We ran PBEsol on Rh-site Au in B2 iron rhodium (Pm-3m, cubic) (1 in 16) and found that its lattice parameter along the a axis is 2.970 Å, its average bond length at the dopant site (8 nearest neighbors) is 2.620 Å and its relative change in volume per atom is 0.738 %.
When an isolated sheet of MoAsF (R3m, rhombohedral) (1 layer) is calculated with HSE06 (remark: doubtful), the ionization potential (IP) is 6.25 eV.
We ran LDA on a (001) slab of β-sodium thioantimonate (17.8 Å film) (remark: doubtful: it includes the strain energy of another functional's geometry) and found that its surface energy σ is 0.41 J m-2.
When a (100) slab of SnSrN2 (P4/nmm, tetragonal) (4.0 Å film) is calculated with TPSS (remark: doubtful: it includes the strain energy of another functional's geometry), the surface energy σ is 0.78 J m-2.
We ran r2SCAN on neutral Ni on the Si site (site 2 of 2) in NiSi3P4 (I-42m, tetragonal) (32-atom cell) (remark: doubtful: the moment doesn't fit the electron count, so bands are partly filled on this k-mesh) and found that its calculated gap between the highest occupied and lowest unoccupied levels is 0.000 eV.
We ran PET-OMAD-S (machine-learned potential) on the (11-20) surface of InAlAsBi (R3m) (11.2 Å film) and found that its surface energy σ is 0.45 J m-2.
We ran PBE on a (110) slab of CrB4 (chromium tetraboride) (Immm, orthorhombic) (7.2 Å film) (remark: doubtful: it includes the strain energy of another functional's geometry) and found that its surface energy σ is 2.40 J m-2.
We ran PBE on the (10-10) surface of hcp Ni (P63/mmc) (17.2 Å film) and found that its near-Fermi-level density of states (DOS, window half-width ≈ 0.2 eV) is 1.986 states/eV per atom, its near-EF spin polarization is -82.69 % and its highest spin magnetic moment among all atomic sites is 0.761 μ_B.
We ran revTPSS on a neutral Si vacancy in Mg2GeSiN4 (I-4, tetragonal) (40-atom cell, from the pure elements) (remark: doubtful: it includes the strain energy of another functional's geometry) and found that its E_f is 11.43 eV.
In the lab, Co (Fm-3m) shows a mean surface energy of 1.95 J/m² (solid-vapour, near melting point). When the (001) surface of Co (Fm-3m) (14.1 Å film) is calculated with WC (remark: doubtful: it includes the strain energy of another functional's geometry), the surface energy σ is 2.91 J m-2.
We ran LDA on a (11-20) film of TlPb (about 10 Å thick ({110} on the underlying cubic axes)) and found that its near-Fermi-level density of states (DOS, window half-width ≈ 0.2 eV) is 0.416 states/eV per atom.
When La4Sb3 (I-43d, cubic) is calculated with WC, the near-Fermi-level density of states (DOS, window half-width ≈ 0.4 eV) is 0.890 states/eV per atom.